Simulation summary

Crystal; Symmetry; Case; Theory; Remark; Result
In-Ga-Zn oxide (amorphous, 4:2:3 metal atomic ratio); -; O atom (neighbours Ga at 1.84 Å (which has 4 O), Ga at 1.84 Å (4 O), Zn at 1.99 Å (4 O)), defect-free quenched configuration #3; r2SCAN ΔSCF; "not checked against measurements; a learned potential made the glass"; XPS chemical shift ΔEb of the O 1s level relative to its mean in the defect-free film 0.63 eV
bare Ru(0001); -; "reaction C2H3O2* + H2O → AcOH + OH* at a full inhibitor layer of acetic acid (bound by AcOH → C2H3O2* + ½ H2; 7.6 per nm²), 1.57 nm² cell"; RPBE//r2SCAN+rVV10; "r2SCAN+rVV10 missed its lab check on layers' densities and losses; includes a rearrangement of the surface"; ΔE‡ (from the adsorbed state) 1.01 eV
bimolecular gas-phase abstraction step CH3 + Al(CH3)3 → CH4 + Al(CH2)(CH3)2; -; -; r2SCAN-D4//ωB97X-D3(BJ); -; reaction enthalpy ΔHr (298 K) -25.9 kJ mol⁻¹
transition state of the gas-phase ligand exchange Ir(acac)(CO)2 + AlCl3 → IrCl(CO)2 + Al(acac)Cl2; -; "singlet path, step 2 of 2; acac: acetylacetonate"; ωB97X-D3(BJ); -; "Ir–O separation for the bond that undergoes scission in the reaction 2.17 Å; Mayer bond order of the Ir–O bond broken in the reaction 0.18; Al–Cl separation for the bond that undergoes scission in the reaction 3.43 Å; Mayer bond order of the Al–Cl bond broken in the reaction 0.08; r_Ir–Cl (bond formed during the reaction) 2.31 Å; Mayer bond order of the Ir–Cl bond formed in the reaction 0.75"
Si(001)-(2×1) surface terminated with hydrogen except at the reaction site; -; gain peak (mostly the symmetric Ge-H stretch of GeH3 bonded to Ge) in the infrared difference spectrum (after less before, reacting groups only, field normal to the surface, 20 cm-1 line width) of the step Ge2H6(g) → GeH3* + GeH3* (at neighbouring atoms of two dimers in one row (bare Ge and bare Ge)), in-plane cell area of 2.4 nm²; r2SCAN+rVV10; "not checked against measurements; this method's intensities are noisy on Si and Ge, and weak ones by twofold or more; the product may have lower forms"; ΔIIR gained per cell (equal-height single line) 48 km/mol
a-Si3N4 surface bearing 4.3 NH2 groups and 4.3 NH groups per nm²; -; "reaction N-[C3H7Cl2Si]* + HfCl4 → N-HfCl3* + [C3H7Cl2Si]Cl at a full inhibitor layer of trichloro(propyl)silane (bound by Si(nPr)Cl3 + H* → SiC3H7Cl2* + HCl; 2.6 per nm²), 1.16 nm² supercell, gas pressure 10 Pa"; transition-state theory on ωB97M-V//r2SCAN+rVV10; "not checked against measurements; a higher saddle may lie on the way; its edge-sharing tetrahedra may be unusually reactive; one patch of a glass that a learned potential made; the slab has a lower form; with estimated vibrations"; "log10(r_net / s⁻¹) per site at 150 °C, competing reactions neglected -27.5; log10(r_net / s⁻¹) per site at 250 °C, competing reactions neglected -22.6; log10(r_net / s⁻¹) per site at 350 °C, competing reactions neglected -19.3"
dissociative electron ionisation of an isolated Ta(GeH3)Cl4 molecule into TaCl4⁺, neutral GeH3 and 2 outgoing electrons; -; -; ωB97M-V//ωB97X-D3(BJ); not checked against measurements; thermochemical threshold at 0 K 8.95 eV
gas-phase reaction V(iPr)Cl3 → VCl3 + iPr; -; -; PBE0-D3(BJ); -; "bond dissociation enthalpy at 298 K 153.1 kJ mol⁻¹; entropy change of the reaction at 298 K and 1 bar 186 J/(mol K)"
Ag; Fm-3m, No. 225; oxygen in an interstitial position (O_{i}), preferred site, O with 6 Ag nearest neighbors, H2O as O source and H2 as by-product; r2SCAN+rVV10 on rescaled r2SCAN geometries; the same calculation in r2SCAN missed its lab check on heats of solution; "solution energy without ZPE correction 2.49 eV; E_sol incl. r2SCAN ZPE 2.25 eV"
polar Pca2₁ orthorhombic HfO2; -; (001) orientation, 0% biaxial strain, uniform P reversal, +P → tetragonal → -P; RPA@r2SCAN on r2SCAN+rVV10 geometries; not checked against measurements; energy barrier to polarisation reversal, ΔEb 88.2 meV per formula unit
gaseous RuCl; -; name: ruthenium monochloride; ωB97X-D3(BJ); -; distance between the ruthenium and chlorine atoms 2.265 Å
Ir(111) with 1.0 Cl per nm² on its terrace; -; etch step *IrCl3 + *Cl → IrCl4(g) (the Ir is an adatom, and takes Cl from the terrace), 1.02 nm² cell; r2SCAN+rVV10; not checked against measurements; "barrier height 0.58 eV; reverse reaction barrier with the products still adsorbed 0.67 eV"
bilayer of α-In2Se3-type Ga2S3 (fourfold side down) midway between AbBcA BaAcB and AbBcA CbBaC stacking; -; stacking listed bottom to top, anions in uppercase; optB86b-vdW; not checked against measurements; electrostatic potential difference (vacuum above minus vacuum below) -2793.7 mV
CH3CHCH_ads on molybdenum (111); -; -; rev-vdW-DF2; this method missed its lab check; formation energy relative to CH4(g) and H2(g) 1.75 eV
antipolar o-ZrO2 (Pbca) containing 3.12% Y and 3.12% Ga on a cation basis plus compensating V_O on 1.56% of the O sublattice; -; zero pressure, one Zr30YGaO63 SQS; r2SCAN+rVV10; -; "Bader charge of Y (average) 2.25 e; Bader charge of Zr (average) 2.69 e; Bader charge of Ga (average) 2.00 e; Bader charge of O (average) -1.35 e"
dissociative electron attachment to gas-phase InCl2(NSi2H6) producing InCl2⁻ and NSi2H6; -; -; ωB97M-V//ωB97X-D3(BJ); not checked against measurements; thermochemical threshold at 0 K -0.08 eV
*CH3CCH2 → *CH3CCH + *H on C54-TiSi2(111) (Si-terminated); -; -; optB88-vdW//rev-vdW-DF2; not checked against measurements; reaction energy relative to isolated adsorbed species, without coadsorbate interactions -0.09 eV
the reaction SiCl2N(CH3)2* → SiClN(CH3)2* + Cl* on Si-terminated CoSi2(111); -; -; harmonic transition-state theory on optB88-vdW//rev-vdW-DF2; the same calculation in rev-vdW-DF2 missed its lab check on barriers; "log₁₀ of the forward rate constant kf (s⁻¹) at 200 °C 7.1; log₁₀ of the forward rate constant kf (s⁻¹) at 300 °C 8.2; log₁₀ of the forward rate constant kf (s⁻¹) at 400 °C 8.9; log10 of the reverse rate constant in s⁻¹ at 300 °C, per site at unit coverages 10.9"
an O vacancy in amorphous In-Ga-Zn oxide (In:Ga:Zn = 1:4:1); -; 174-atom sample no. 2, Fermi level at the conduction band minimum, against ½O2; DD-PBE0; "a learned potential made the glass; not checked against measurements"; formation energy of the most stable site plus percolation barrier for migration, charge +2 5.19 eV
hexagonal NbB2; -; geometry optimized at the r²SCAN level; r2SCAN + Boltzmann transport with a constant mean free path; this method missed its lab check; "effective carrier density derived from the magnitude of the averaged Hall coefficient at 295 K 5.18 ×10²² cm⁻³; 295 K Hall mobility per nm of MFP 2.00 cm²/Vs"
tetragonal (P42/nmc) Hf0.5Zr0.5O2 doped with Si on 3.12% of the cation sites, plus uncompensated vacancies on 1.56% of the O sites; -; zero pressure, one Zr16Hf15SiO63 SQS; LDA; not checked against measurements; calculated band gap (counting any defect levels) 1.19 eV
second transition state in the aqueous cleavage of the Hf-O bond of Hf(OH)3-OTi(OH)3 (a cluster model of doped or mixed HfO2) by F⁻; -; "3 further explicit waters, etchant at 1 mol/L, a path on which the metal first binds the new group; at this point: H transfer"; ωB97M-V/SMD//B3LYP-D4; -; "Hf-O Wiberg bond order (bond to the leaving group) 0.54; IAO-derived charge of the hafnium center 1.73 e; charge of the departing O atom in the intrinsic atomic orbital basis -0.86 e"
LaPdO3; Pnma; r2SCAN structure, axes c < a < b; HSE06; -; "ballistic conductance per unit area across the (001) plane 0.477 ×10¹⁵ S/m²; ballistic conductance per unit area across the (100) plane 0.513 ×10¹⁵ S/m²; ballistic conductance per unit area across the (010) plane 0.174 ×10¹⁵ S/m²; ballistic conductance per unit area across the (110) plane 0.423 ×10¹⁵ S/m²; ballistic conductance per unit area across the (101) plane 0.417 ×10¹⁵ S/m²; ballistic conductance per unit area across the (011) plane 0.400 ×10¹⁵ S/m²"
Al(C2H5)2Cl adsorbed on Al-terminated θ-CuAl2(001); -; -; detailed balance with unit sticking on rev-vdW-DF2; this method missed its lab check on binding energies; "desorption rate constant at 200 °C, log10(k/s⁻¹) 2.1; desorption rate constant at 300 °C, log10(k/s⁻¹) 4.8; desorption rate constant at 400 °C, log10(k/s⁻¹) 6.6"